First-principles data

a-InGaZnO₄ (cooling rate 270 K/ps), H atom (neighbours Zn at 1.73 Å (which has 4 O), In at 1.87 Å (5 O); nearest O at 2.46 and 2.60 Å) at interstitial H (charge -1; as H on metal; nearest metals Zn at 1.7 Å, In at 1.9 Å, Zn at 2.6 Å, Ga at 2.8 Å and Ga at 3.0 Å) by LAK on r²SCAN geometries (remark: such values missed their lab check, which had only other elements; a learned potential made the glass; usually not the lowest form at this charge) => ²H quadrupole coupling C_Q (eQV_zz/h) 0.059 MHz, asymmetry ηQ of the quadrupole coupling tensor 0.28